monoclinic HfO2 [P21/c], Fe on Hf's site, charge 0, spin 2, about C1 symmetry, nucleus: O with 1 Fe at 1.82 Å and 2 Hf at 2.13 to 2.17 Å, 1.82 Å from the atom with the most spin; HSE (remark: the ground state is unsure); principal ¹⁷O hyperfine value (smallest in size) 2.05 MHz; principal ¹⁷O hyperfine value (middle in size) -8.59 MHz; principal ¹⁷O hyperfine value (largest in size) -13.2 MHz; core-polarization part of the isotropic ¹⁷O hyperfine coupling 1.58 MHz